First-principles data

BiAs2S4 (P1); AMSET without the carriers' screening of phonons (r2SCAN's bands fitted to HSE06's, with spin-orbit coupling); share of polar phonons in the pure crystal's scattering of electrons at 600 K 82 %; ratio of the best axis's peak power factor with electrons at 600 K by AMSET to the worst axis's at that doping 5.3; peak power factor with electrons at 600 K by AMSET along the best axis 4.6 μW/(cm K²); conductivity with 10¹⁹ electrons per cm³ at 600 K by AMSET 5 S/cm; mobility with 10¹⁹ electrons per cm³ at 600 K by AMSET 3 cm²/(V s)
trigonal NiHf₂N₂ (P3̄m1); Meep, on r2SCAN; wire-grid extinction ratio at 365 nm 22.1 dB; wire-grid transmittance at 365 nm 65 %